Computed values

r2SCAN predicts that Ta8Nb2Pd (C2/m) has a G of 60.3 GPa, an elastic modulus (E) of 164 GPa, a transverse contraction ratio of 0.36, a mass per unit volume of 14.8 g/cm3, an incompressibility K of 201 GPa and a universal anisotropy index (5G_V/GR + KV/KR − 6) of 0.02.